Task: estimate the PET-OMat-S (machine-learned potential) result for WCoPt in #44.
Answer: atomic volume 14.0 Å^3/atom